First-principles data

ωB97X-D3(BJ) run on gas-phase abstraction Pt(acac)2 + H → Pt(CH3C(O)CHC(CH2)O)(acac) + H2, acac: acetylacetonate finished: 298 K reaction entropy at 1 bar = 24.3 J/(mol K), zero-point energy difference (products minus reactants) = -8.6 kJ mol⁻¹
ωB97X-D3(BJ) run on ligand-exchange pathway from Hf(CH₃O)₄ + Al(CH₃)₃ to Hf(CH₃O)₃(CH₃) + Al(CH₃O)(CH₃)₂ in the gas phase finished: 298 K reaction entropy at 1 bar = 14.6 J/(mol K), zero-point energy difference (products minus reactants) = 1.9 kJ mol⁻¹
ωB97X-D3(BJ) run on gas-phase reaction Al(CH3CH(CH3)O)(CH3)2 + Si(OH)(OSiH3)3 → Al(OSi(OSiH3)3)(CH3CH(CH3)O)(CH3) + CH4, second reactant: a molecular model of a lone silanol; surface modeled: silica (remark: the new group bends back onto the metal, which a surface may not allow) finished: 298 K reaction entropy at 1 bar = -119.3 J/(mol K), zero-point energy difference (products minus reactants) = 7.7 kJ mol⁻¹
ωB97X-D3(BJ) run on gas-phase reaction Al(CH3CH(CH3)O)(CH3)2 + Si(OH)2(OSiH3)2 → Al(OSi(OH)(OSiH3)2)(CH3)2 + CH3CH(CH3)OH, second reactant: a molecular model of a geminal silanol; surface modeled: silica (remark: the pair has a much lower bound form, so the molecule may stay on the site instead; the new group bends back onto the metal, which a surface may not allow) finished: 298 K reaction entropy at 1 bar = -40.9 J/(mol K), zero-point energy difference (products minus reactants) = 4.7 kJ mol⁻¹
ωB97X-D3(BJ) run on gas-phase oxidative addition Rh(C2H4)(acac) + SiH2Cl2 → Rh(SiH2Cl)(C2H4)(acac)Cl, acac: acetylacetonate (remark: the bond is only partly broken in the product) finished: 298 K reaction entropy at 1 bar = -183.7 J/(mol K), zero-point energy difference (products minus reactants) = 7.7 kJ mol⁻¹
ωB97X-D3(BJ) run on the gas-phase silylation TaI5 + Si2H6 → Ta(SiH3)I4 + SiH3I finished: 298 K reaction entropy at 1 bar = 16.1 J/(mol K), zero-point energy difference (products minus reactants) = 2.9 kJ mol⁻¹
ωB97X-D3(BJ) run on the gas-phase reaction WF6 + cyclo[OSiH2OSiH2OSiH2] → W(OSiH2OSiH2OSiH2F)F5, second reactant: a molecular model of a siloxane ring of three Si; surface modeled: silica finished: 298 K reaction entropy at 1 bar = -125.5 J/(mol K), zero-point energy difference (products minus reactants) = 2.1 kJ mol⁻¹
ωB97X-D3(BJ) run on gas-phase formation of Nb(SiHCl₂)F₄ and HF from NbF₅ and SiH₂Cl₂ by silylation finished: 298 K reaction entropy at 1 bar = 0.0 J/(mol K), zero-point energy difference (products minus reactants) = -2.0 kJ mol⁻¹